DFT results

With DFT (LDA), we obtain for famatinite-type Cu₃AsSe₄ a DOS within ~0.4 eV of E_F of 0.384 states/eV per atom.

With r2SCAN+D3(BJ)-ATM, we obtain for the (100) surface of BaCaTe4 (P4/nbm) (13.8 Å film) a calculated electronic band gap of 1.11 eV.

With optB86b-vdW, we obtain for Li₃BrI₂ (Imm2) (remark: doubtful) a hole conductivity effective mass (directional harmonic mean) of 1.216 m_0.

With MACE-MPA-0 (machine-learned potential), we obtain for ZnIr₂NbCa (F222) an average volume per atom of 19.4 Å³/atom.

Calculations on Cs2PdS2 (Cmc21) with DFT-HSE06 yield a calculated minimum direct band gap of 2.543 eV.

With DFT-PBEsol, we obtain for the (010) face of sodium ozonide (Imm2) (16.2 Å film) a calculated electronic band gap of 0.00 eV.

With DFT-PBEsol, we obtain for the (10-10) surface of MoBiF6 (R-3) (4.9 Å film) a γ_surf of 0.23 J m-2.

With EAM (force field), we obtain for PtNi2Cu3 (R-3m) a shear modulus (VRH average) of 62.06 GPa, an E_VRH of 166.0 GPa, an elastic stiffness coefficient c11 of 270.4 GPa, an elastic stiffness coefficient c12 of 145.0 GPa, an elastic stiffness coefficient c13 of 101.5 GPa and an elastic stiffness coefficient c33 of 293.1 GPa.

Calculations on the (11-20) surface of Zr3NbAl2C2 (P3m1) (6.5 Å film) with PET-OMAD-S (machine-learned potential) yield a γ_surf of 2.14 J m-2.

With DFT-r2SCAN, we obtain for a Nb-for-Mo substitution (site 2 of 4) in Mo₄SSeTe₆ (P1) (1 in 16) (remark: doubtful: it includes the strain energy of another functional's geometry) a substitution energy of -1.20 eV.

With DFT-PBEsol, we obtain for a neutral O vacancy in TiCsO₆I (P312) (27-atom cell) a calculated largest spacing between adjacent energy levels near the Fermi level of 2.031 eV and a calculated energy gap between occupied and unoccupied states of 2.031 eV.

Calculations on a neutral Ti-on-Rh antisite defect (next to 4 Rh and 8 Ti) in Rh₃TaTi₂ (P4/mmm) (24-atom cell, from the pure elements) with DFT-PBEsol yield a ΔE_f of 1.32 eV.

With DFT-r2SCAN, we obtain for Ga₂AlWHf₂ (C2/m) a density of 11.44 g cm⁻³, an average distance from each atom to its closest neighbor of 2.761 Å, a length of lattice vector a of 9.038 Å, a cell length b of 5.234 Å, a c-axis length of 5.285 Å and a lattice angle β of the conventional cell of 124.8 deg.

With DFT-HSE06, we obtain for a Bi-for-Ca substitution in Ti₂CaO₄ (Cmcm) (1 in 6) a substitution energy of 6.97 eV.

With HISS, we obtain for a free-standing 2D crystal of Ti₂PS₂ (R3̄m) (3 layers) a DOS within ~0.2 eV of E_F of 0.360 states/eV per atom.

With vdW-DF2, we obtain for a neutral F vacancy (site 1 of 4) in BaBr2F8 (I-4) (44-atom cell) a M_tot per cell of 1 Bohr magnetons and a maximum local spin moment of 0.548 Bohr magnetons.

With DFT-PBEsol, we obtain for GaIn₄Zn₃Ba₂ (C222) a length of lattice vector a of 6.545 Å, a cell length b of 6.576 Å and a c-axis length of 11.46 Å.

With DFT-r2SCAN, we obtain for a neutral Si vacancy in PdPtSi (Pnma) (24-atom cell) a mean radial shift ⟨Δr⟩ of the defect's first neighbours (negative if inward) of -0.011 Å and a maximum host-atom displacement of 0.151 Å.

Calculations on the (010) face of TiMn₂S₄ (C2/m) (8.2 Å film) with DFT-r2SCAN yield a DOS within ~0.2 eV of E_F of 0.449 states/eV per atom, an electron spin polarization in an energy window around E_F of 22.38 % and a maximum local spin moment of 3.901 Bohr magnetons.

Calculations on the (10-10) surface of K5LiSb2 (R-3m) (5.1 Å film) with DFT-r2SCAN yield an ionization potential (IP) of 1.85 eV.

With DFT-r2SCAN, we obtain for the (112̄0) face of CuPt-ordered GaP₀.₅As₀.₅ (5.9 Å film) an average distance from each atom to its closest neighbor of 2.364 Å, a geometric slab thickness excluding atomic radii of 4.491 Å and a min. internuclear distance of 2.317 Å.

With DFT-PBEsol, we obtain for Cd3Zn2Te3Se2 (Cm) a m_e* of 0.06 m_0.

With DFT-PBEsol, we obtain for Au₈V (I4/mmm) (remark: not the ground state) a DOS within ~0.2 eV of E_F of 0.777 states/eV per atom, an electron spin polarization in an energy window around E_F of 41.50 % and a maximum local spin moment of 2.343 Bohr magnetons.

With LAK, we obtain for a N-for-P substitution (next to 3 Nb and 3 Ta) in MoNbTaP₃ (P3m1) (1 in 12) (remark: doubtful: it includes the strain energy of another functional's geometry) a substitution energy of 1.14 eV.